Simulation summary

| formula | symmetry | method | polycrystalline shear modulus in the Voigt-Reuss-Hill approximation [GPa] | Young's modulus (Voigt–Reuss–Hill average) [GPa] | second-order elastic constant C<sub>11</sub> [GPa] | second-order elastic constant C<sub>12</sub> [GPa] | second-order elastic constant C<sub>13</sub> [GPa] | second-order elastic constant C<sub>33</sub> [GPa] |
|---|---|---|---|---|---|---|---|---|
| Na<sub>2</sub>MgMn<sub>3</sub>O<sub>8</sub> | R-3m, no. 166 | PET-OMat-S (machine-learned potential) | 47.79 | 125.4 | 194.7 | 70.44 | 68.12 | 196.0 |